Calculated properties

Calculations on an isolated pair of neutral Si and Tl atoms (lowest electronic state found, spin-unrestricted) with scalar-relativistic r2SCAN yield a net number of unpaired spins (0.25 Å apart) of 1, a net number of unpaired spins (0.3 Å apart) of 1, a net number of unpaired spins (0.35 Å apart) of 1, a net number of unpaired spins (0.4 Å apart) of 1, a net number of unpaired spins (0.45 Å apart) of 1 and a net number of unpaired spins (0.5 Å apart) of 1.
With r2SCAN+rVV10, we obtain for antipolar orthorhombic (Pbca) Hf0.5Zr0.5O2 with La on 12.5% of the cation sites, Si on 6.25% of the cation sites and compensating vacancies on 3.12% of the O sites (stress-free, one quasi-random Hf13Zr13La4Si2O62 cell) a mean Bader charge of La of 2.16 e, a mean Bader charge of Hf of 2.72 e, a mean Bader charge of Zr of 2.67 e, a mean Bader charge of Si of 3.30 e and a mean Bader charge of O of -1.38 e.
Calculations on a Ga atom (bonded to 4 O; 3.80 Å from the defect) at interstitial H (charge -1; as a hydroxyl; nearest metals Ga at 2.6 Å, Zn at 2.6 Å, Zn at 2.8 Å, In at 2.9 Å and In at 3.1 Å) in amorphous form of InGaZnO₄ with LAK on r2SCAN geometries (remark: such values missed their lab check; a learned potential made the glass; metals trap two of the electrons, and in HSE06 such forms are almost never as stable as charge +1) yield a quadrupole coupling C_Q of ⁷¹Ga of -17.1 MHz.
With rev-vdW-DF2, we obtain for H abstraction from NH₃* forming NH₂* and H* on Ir(111) functionalized with 1.9 acac per nm² (1.61 nm² cell, acac: acetylacetonate) (remark: this method missed its lab check on clean surfaces' barriers; any barrier to entering the layer is left out) an energy of the transition state relative to the gas-phase reactant of -0.06 eV.
With DFT (r2SCAN), we obtain for a B–vacancy defect pair (BC–VC) in 4H-carborundum (P6₃mc, #186) (4H polytype, charge +1, on the C site with 4 Si at 1.89 Å, atom: Si with 2 C at 1.85 to 1.86 Å and 1 B at 1.87 Å, 1.9 Å from the defect) a Bader charge of Si (ground state) of 2.10 e and a change in the Bader charge of Si (from the perfect crystal) of -0.63 e.
Calculations on V_O with 2 added H near the a-HfO₂/a-SiO₂ interface (a-HfO₂ side of interface 1, d = 0.3 Å) with TASK (remark: one site in one model; a metastable level in HSE06; the passivant doesn't stay bonded at the defect; a nearby site is lower; a lower state of another sort isn't counted; an unsure charge correction; the same calculation in HSE06 missed its lab check) yield a transition level above valence band of amorphous HfO2 (+4/+3) of 3.88 eV.
Calculations on the [1-210]-oriented step edge, as found on vicinal surfaces inclined toward (10-10), on the (10-11) face of elemental ruthenium (P6₃/mmc, #194) (9-fold coordinated Ru atom (cutoff 3.15 Å) on the unreconstructed (20-21) vicinal surface, monolayer-high steps, 8.5 Å wide terraces with closely spaced top two planes, PBEsol minimum-energy edge termination with 8-fold coordinated Ru as its least coordinated atom) with DFT (PBEsol) yield an outward displacement from the bulk site (normal to the vicinal surface) of -0.04 Å, a mean change in its bond lengths from the bulk of -0.8 % and a centre of its occupied d states (relative to the Fermi level) of -2.76 eV.
Calculations on the reaction Al-N + HF → Al-F + H-N of one molecule with one Al-N bond in amorphous AlN (at one 1.86 Å bond picked for a low product, with the attacked Al bonded to 4 N, and the leaving N to 4 Al at angles of 94°, 101° and 139° to the bond, in the product) with r2SCAN+rVV10 (remark: a learned potential made the glass; other bonds change too; the molecule falls apart with no barrier; the attacked bond doesn't fully break) yield a distance from the attacked Al to the leaving N of 1.96 Å, a distance from the attacked Al to the molecule's F of 1.89 Å, a distance from the molecule's F to the transferred H of 3.30 Å and a distance from the leaving N to the transferred H of 1.03 Å.
Calculations on B20 rhodium monosilicide with TASK (remark: not checked against measurements) yield a product ρλ of resistivity and mean free path (constant mean free path) of 76.9 ×10⁻¹⁶ Ω m².
With vdW-DF2, we obtain for SiHCl₃(ads) on clean W(110) (coverage 0.88 per nm², reacted: split into SiHCl2 (on W) and Cl (on W), 1 Si-Cl bond opened) (remark: the same calculation in r2SCAN+rVV10 missed its lab check; other products may be lower) a reactive adsorption energy from the gas (negative if exothermic) of -2.16 eV.
With ωB97X-D3(BJ), we obtain for gaseous SnHBr⁻ (doublet, anion of: bromohydridotin) a Sn-H distance of 1.791 Å, a Sn-Br distance of 2.659 Å and a Br-Sn-H angle of 92 degrees.
Calculations on an O atom (bonded to 2 Ga and 1 Zn; 3.81 Å from the defect) (the higher in coupling of 2 such) at an O vacancy holding one H (charge -1; as H on metal; the missing O was bonded to 3 Ga; nearest metals Ga at 1.4 Å, In at 2.1 Å, Zn at 2.4 Å, Ga at 3.3 Å and Ga at 3.4 Å) in amorphous In-Ga-Zn oxide (In:Ga:Zn = 1:3:2) with DFT (r2SCAN) (remark: such values missed their lab check; a learned potential made the glass; metals trap two of the electrons, and in HSE06 such forms are almost never as stable as charge +1) yield a quadrupole coupling C_Q of ¹⁷O of 5.50 MHz and a field-gradient asymmetry η of 0.04.
Calculations on the aqueous conversion of [Ca(OH)(H2O)6]⁺ (capped trigonal prismatic, singlet) to [Ca(OH)(H2O)7]⁺ (dodecahedral, singlet) (balanced by liquid water) with ωB97M-V/SMD//B3LYP-D4 with 12 explicit outer waters and a learned potential's vibrations (remark: not checked against measurements; unsure by about 10 kJ/mol) yield a standard Gibbs energy change at 25 °C of 16.0 kJ/mol.
Calculations on a (001)-oriented SrRuO₃/P4mm-PbTiO₃/SrRuO₃ heterostructure with SrO-terminated electrodes under short-circuit boundary conditions (17 cation planes thick, ending in TiO2, cubic perovskite SrRuO3 strained to fit the film, abrupt single-domain model, with Hf in place of all the outermost cations at its top interface, polarized away from the top interface, planes counted from the interface that the polarization points away from) with r2SCAN+rVV10 (remark: not checked against measurements) yield a mean cation Bader charge in cation plane 7 of 2.31 e, a mean cation Bader charge in cation plane 8 of 1.44 e, a mean cation Bader charge in cation plane 9 of 2.31 e, a mean cation Bader charge in cation plane 10 of 1.44 e, a mean cation Bader charge in cation plane 11 of 2.31 e and a mean cation Bader charge in cation plane 12 of 1.43 e.
With transition-state theory on rev-vdW-DF2//r2SCAN+rVV10, we obtain for butanethiol adsorbed on aminated (001) facet of monoclinic HfO₂ with bridge sites occupied by NH₂ at 3.8 groups/nm² and OH at 3.8 groups/nm² (1.06 nm² periodic slab, gas held at 10 Pa) (remark: not checked against measurements; the slab has a lower form) a log10 of the equilibrium fractional coverage by the intact molecule, ignoring reactions (250 °C) of -7.8.
With RPBE//rev-vdW-DF2, we obtain for the reaction SiIN(CH3)2* → SiN(CH3)2* + I* on Si-terminated ZrSi2(021) (axes c < a < b) an activation barrier from the adsorbed reactant of 0.18 eV.
Calculations on the band of the C-H stretch of CH3 bonded to N (the higher in wavenumber of 2 such; 2 modes per cell) at the reacting site after the step Ge-H* + SiMe3(NMe2) → Ge-NMe2* + SiHMe3 on H/Ge(100)-(2×1) at 1 ML coverage (one H on each dimerized Ge) (computational cell 1.3 nm² in area) with DFT (PBEsol) (remark: not checked against measurements; the product may have lower forms; rough, from few k-points) yield an infrared intensity (per cell, summed over both in-plane directions) of 58 km/mol.
With DFT (PBEsol), we obtain for nickel monosilicide (Pnma, #62) (MnP-type, b < a < c, uniaxial strain perpendicular to (100), transverse lattice vectors fixed) (remark: not well converged with the k-mesh, so an early peak may not be real) a true tensile stress (at 18% tensile strain) of 28.6 GPa, a true tensile stress (at 21% tensile strain) of 30.1 GPa, a true tensile stress (at 24% tensile strain) of 30.2 GPa and a true tensile stress (at 27% tensile strain) of 29.5 GPa.
Calculations on a Ga atom (bonded to 4 O and 1 H; to 4 O without the defect; 1.87 Å from the defect) at an O vacancy holding two H (charge 0; as two H on metals; the missing O was bonded to 3 Ga; nearest metals Ga at 1.6 Å, Ga at 1.8 Å, Ga at 2.7 Å, Ga at 2.8 Å and Ga at 3.4 Å) in amorphous form of Ga₂O₃ with HSE06 on r2SCAN geometries (remark: such values missed their lab check; a learned potential made the glass) yield a quadrupole coupling C_Q of ⁷¹Ga of 25.7 MHz.
With PBE0-D3(BJ)//ωB97X-D3(BJ), we obtain for the gas-phase dissociation SiH3(NEt2) → SiH3 + NEt2 (remark: not checked against measurements) a bond dissociation energy at 0 K of 3.54 eV.
With LAK with a full core hole on r2SCAN geometries, we obtain for an O atom (neighbours Zn at 1.95 Å (which has 4 O), Zn at 2.00 Å (5 O), In at 2.08 Å (5 O), Zn at 2.39 Å (5 O)) in amorphous indium gallium zinc oxide with an atomic ratio of In:Ga:Zn = 3:1:2 (quenched, defect-free, sample ID 1, 1 eV broadening applied, energy calibrant: measured ZnO peak) (remark: such values missed their lab check; a learned potential made the glass) an onset of the O K-edge absorption (where the cross-section reaches 0.25 Mb) of 531.24 eV, a centroid of the O K-edge absorption (over 528 to 548 eV) of 538.43 eV, a peak energy of the O K-edge absorption (1st of 4 peaks) of 535.1 eV, a peak energy of the O K-edge absorption (2nd of 4 peaks) of 537.3 eV, a peak energy of the O K-edge absorption (3rd of 4 peaks) of 539.8 eV and a peak energy of the O K-edge absorption (4th of 4 peaks) of 541.7 eV.
Calculations on the reaction Hf(OtBu)4 → HfC16H36O4(H)* (in which the surface's O-H bond parts, with what it took from the surface in brackets; Hf(OtBu)4 = tetrakis(tert-butoxo)hafnium) on amorphous MoO3 with 4.1 OH per nm² (a model of molybdenum's native oxide) (1.46 nm² cell) with rev-vdW-DF2//r2SCAN+rVV10 (remark: not checked against measurements; one patch of a glass that a learned potential made) yield a reaction energy (from the separated reactants to the adsorbed products, with the surface annealed) of -1.93 eV.
Calculations on the gas-phase dissociative electron attachment e⁻ + As2 → As⁻ + As (parent molecule: diarsenic) with r2SCAN-D4//ωB97X-D3(BJ) (remark: not checked against measurements) yield a thermochemical threshold energy at 0 K of 3.00 eV.
Calculations on interstitial B at the coincidence interface of NiAl(110) with two sheets of graphene (one solute atom per 1.04 nm², matched at 9:20 surface cells, rotated by 30°, graphene strained by 0.8% and -1.2%) with RPBE+D4 (remark: not checked against measurements; an idealized interface, with no sites tried inside the graphene) yield a segregation energy from an interstitial site in bulk NiAl (negative if bound) (most stable site) of -1.94 eV.
With DFT (r2SCAN), we obtain for Sr on Sn's site in Zn2SnO4 (P4122) a unpaired electrons (charge 0) of 0.0, a unpaired electrons (charge -1) of 1 and a unpaired electrons (charge -2) of 0.0.
With RPBE//r2SCAN+rVV10, we obtain for the removal of one surface atom as Ag(g) on Cl-covered Ag(100) at a coverage of 9.0 Cl atoms/nm², starting from the clean surface (periodic surface cell, 1.33 nm² in area) (remark: not checked against measurements; a rebuilt layer, which a real surface needn't reach; an upper bound) a removal energy (at the easiest site found, with any ligands taken from the surface) of 1.96 eV.
With HSE06 on r2SCAN+rVV10 geometries, we obtain for an isolated slab with 8 metal-atom layers built from bulk P21/c Hf₀.₅Zr₀.₅O₂ in the (001) orientation (layered Hf/Zr ordering, 2 adsorbed H₂O per face, 27 Å² surface cell) (remark: not checked against measurements) an energy relative to the bulk monoclinic (P21/c) phase and free H2O at 0 K of 5.0 meV per cation and an energy of the crystal that it was cut from relative to the bulk monoclinic (P21/c) phase of 0.1 meV per cation.
With PBE0-D3(BJ)/SMD//B3LYP-D4, we obtain for the aqueous cleavage of the Si-O bond of Si(OH)3-OH by HF with HCl (3 additional explicit water molecules, 1 M preassociated etchant, associative pathway) (remark: this method missed its lab check) a Gibbs energy barrier at 25 °C (largest rise from the reactants or any minimum reached first) of 59.4 kJ/mol and a log10 of the Eyring rate per bond in s⁻¹ (25 °C, 1 mol/L of preassociated etchant) of 2.4.
With HSE06 on r2SCAN geometries, we obtain for an In atom (bonded to 5 O; 3.60 Å from the defect) at an O vacancy holding one H (charge -1; as H on metal; the missing O was bonded to 3 In and 1 Zn; nearest metals In at 1.7 Å, Zn at 2.1 Å, In at 2.5 Å, In at 2.6 Å and In at 3.4 Å) in amorphous indium gallium zinc oxide with an atomic ratio of In:Ga:Zn = 5:1:3 (remark: such values missed their lab check, which had only other elements; a learned potential made the glass; it may ionize in a larger cell; metals trap two of the electrons, and in HSE06 such forms are almost never as stable as charge +1) a quadrupole coupling C_Q of ¹¹⁵In of -188 MHz.
Calculations on the gas-phase dissociation SiCl(OMe) → Si(OMe) + Cl with B2GP-PLYP-D3(BJ)//ωB97X-D3(BJ) (remark: not checked against measurements) yield a bond dissociation energy at 0 K of 4.59 eV.
With a collision-limit estimate on PBE0-D3(BJ), we obtain for the gas-phase reaction Mg(NHMe)2 → Mg(NHMe) + NHMe (remark: not checked against measurements) a log10 of an upper bound on the high-pressure rate constant in s⁻¹ (200 °C) of -13.0, a log10 of an upper bound on the high-pressure rate constant in s⁻¹ (300 °C) of -7.4 and a log10 of an upper bound on the high-pressure rate constant in s⁻¹ (400 °C) of -3.5.
Calculations on the reaction TaCl* → Ta* + Cl* on N-terminated ε-TaN(10-11) with harmonic transition-state theory on rev-vdW-DF2 (remark: this method missed its lab check on barriers) yield a log10 of the forward rate constant in s⁻¹ (200 °C) of 4.4, a log10 of the forward rate constant in s⁻¹ (300 °C) of 5.8, a log10 of the forward rate constant in s⁻¹ (400 °C) of 6.8 and a log10 of the backward rate constant in s⁻¹ (300 °C, per site at unit coverages) of 10.5.